First-principles data

At the r2SCAN-D4/SMD//B3LYP-D4 level, H3O⁺-mediated Si–O bond hydrolysis in Si(OH)3–OSi(OH)3 (SiO2 cluster model) in aqueous solution (3 further explicit waters, etchant at 1 mol/L, associative path) (remark: this method missed its lab check; probably too high, as the hydronium must stay beside the bond) shows a Gibbs energy barrier at 25 °C (largest rise from the reactants or any minimum reached first) of 83.6 kJ/mol and a log10 of the Eyring rate per bond in s⁻¹ (25 °C, 1 mol/L of etchant) of -1.9.
According to PBE0-D3(BJ)/SMD//B3LYP-D4, aqueous-phase scission of the germanium–oxygen bond in GeF3-OGe(OH)3 (a molecular model for GeO2) by the HF2⁻ ion (3 further explicit waters, etchant at 1 mol/L, associative path) (remark: this method missed its lab check) has a Gibbs energy barrier at 25 °C (largest rise from the reactants or any minimum reached first, even off the path) of 43.0 kJ/mol and a log10 of the Eyring rate per bond in s⁻¹ (25 °C, 1 mol/L of etchant) of 5.3.